Simulation summary

When a C atom (in C10H10LaO3; bonded to H and 2 C; C-C 1.38 to 1.49 Å) of the adsorbed product of the step O-La(C5H5)2* + O3 → O-La(C5H5)(C5H5O3)* (earlier: LaCp3 binds at O-H and loses Cp as CpH) on α-cristobalite SiO2(101) with 4.9 single silanols per nm² (coverage 0.61 per nm²) is calculated with r2SCAN ΔSCF on r2SCAN+rVV10 geometries (remark: not checked against measurements; the product may have lower forms; less sure, as electrons probably drifted into a level that the hole pulls down), the core-level C 1s binding-energy shift (relative to C bonded to H, 2 C and La in gaseous LaCp3) is -1.01 eV and the final-state (screening) part of the C 1s shift (relative to C bonded to H, 2 C and La in gaseous LaCp3) is -0.73 eV.